{"formula": "RbHgScF6", "sg": "P312, #149", "xc": "r²SCAN", "E_hull [meV/atom]": 55, "cohesive energy (E_coh) [eV atom⁻¹]": 4.25, "ρ [g/cc]": 4.27, "ΔEf with SOC [eV atom⁻¹]": -3.076}
{"formula": "MgRhSn", "sg": "F-43m, #216", "xc": "r²SCAN", "total DOS at the Fermi energy calculated with SOC [per eV per atom]": 0.54}
{"formula": "Rh6Sn3B2Bi2", "sg": "P-62m, #189", "xc": "r²SCAN", "spectral width of the hyperbolic regime [eV]": 0.00, "average interband ε₂ between 800 and 2500 nm": 47}
{"formula": "LaSc3Ni8", "sg": "P3m1, #156", "xc": "r²SCAN", "volume [Å^3/atom]": 14.2}